First-principles data

HSE06-D3(BJ)//r2SCAN+rVV10 predicts that a neutral Ca atom on Ga's site in hydrogen-terminated GaN(0001) surface (H on three top atoms in four, 1.05 nm² cell) (remark: r2SCAN+rVV10 missed its lab check; includes a rearrangement of the surface; its electronic state is in doubt; may include the trapping of the dopant's carrier; other bonds change too; the polar slab has an unscreened field) has a segregation energy from the fifth atomic plane to a covered site in the topmost plane (negative means favourable) of -2.36 eV. HSE06-D3(BJ)//r2SCAN+rVV10 gives a neutral As atom on N's site in hydrogen-terminated GaN(000-1) surface (H on three top atoms in four, 1.05 nm² cell) (remark: r2SCAN+rVV10 missed its lab check) a segregation energy from the fifth atomic plane to a covered site in the topmost plane (negative means favourable) of -0.50 eV, a threefold-site surface segregation energy relative to the fifth atomic layer (negative if favorable) of -2.60 eV and a segregation energy E_seg in the third atomic layer relative to the fifth (negative if favourable) of -0.36 eV.